* ordered MnCoHf0.5Zr0.5Si2 (space group C222): r²SCAN+rVV10 formation enthalpy -0.56 eV/atom
* Ga3As2Sb (space group Cm): DFT-r2SCAN (remark: without LO-TO splitting) highest phonon wavenumber at q = 0 (without LO–TO splitting) 260 cm^-1
* BaAg2HfSeS3 (space group P1): DFT-PBEsol (remark: doubtful) static ε_r 15.3
* Hf3TeS2H3Br3 (space group Cm): r²SCAN+D3(BJ) (remark: doubtful) CBM effective mass 0.70 m_0